DFT results

Li2CdHfF8 in I-4 | HSE06 | calculated band-gap energy 8.2 eV
orthorhombic niobium triselenide in Cmcm, no. 63 | HSE06 | calculated band-gap energy 0.0 eV [experimental value: NbSe3 (P21/m): band gap 0 eV (a metal, no gap)]
cubic Fe₉Rh₇ intermetallic in Pm-3m, no. 221 | r²SCAN | calculated band-gap energy 0.0 eV
hexagonal sodium lead arsenide (NaPbAs) in P6₃mc, no. 186 | HSE06 | calculated band-gap energy 0.3 eV